HSE gives the complex formed by an oxygen vacancy defect and zirconium on the gallium site in beta-Ga$_2$O$_3$ (C2/m) (on the Ga site with 6 O neighbours at a mean 2.00 Å and the O site with 3 Ga neighbours at a mean 1.87 Å, net spin 1 μB at charge +2 and 0 μB at charge +1, in a metastable form at charge +2) (remark: one charge is never the lowest (negative U); the pair isn't bound at some charges) a (2+/+) thermodynamic transition level above the valence band edge of 1.53 eV and a (2+/+) thermodynamic transition level below the conduction band edge of 2.68 eV.
a mean-field microkinetic model on r2SCAN+rVV10//rev-vdW-DF2 (worse than guessing on published processes) gives the Ru(dmbd)(CO)$_3$/CH$_3$OH thermal ALD process for Ru on Ru(10$\bar{1}$1) (doses: 10 Pa for 2 s then 100 Pa for 10 s, with 5 s purges, dmbd: 2,3-dimethylbutadiene) (remark: this model missed its lab check; the precursor already loosens a ligand as it lands; the model has no sink for the precursor's carbon, so any that stays limits growth; no growth of Ru, with solid C favoured; that may be false, as this functional puts deposition too far uphill) a net Ru GPC at 100 °C of 0.00 atoms/nm², a net Ru GPC at 200 °C of 0.00 atoms/nm², a net Ru GPC at 300 °C of 0.00 atoms/nm² and a net Ru GPC at 400 °C of 0.00 atoms/nm².